With PBEsol, we obtain for Te substituting for Se (5-fold site) in SrLuCuSe3 in Cmcm (1 in 18) a substitution energy of 0.83 eV.